According to LDA, the (11-20) Zn2SSe surface (space group R3m) (film 7.8 angstroms in thickness) has an electron affinity of 3.68 eV.
At the LDA level, the (11-20) surface of MgSnSTe (space group R3m) (6.1 Å film) shows an electron affinity of 3.69 eV.